When free-standing Al2O3(010) (θ parent phase, C2/m, thickness of 9 cation layers) (indexed on a 11.8 × 2.9 × 5.6 Å cell, bare) is calculated with r2SCAN+rVV10 (remark: not checked against measurements), the surface stress along the cell's 5.61 Å edge (positive if tensile) is -1.84 N/m, the surface stress perpendicular to the cell's 5.61 Å edge (positive if tensile) is 0.39 N/m and the magnitude of the shear surface stress along the cell's 5.61 Å edge is 0.62 N/m.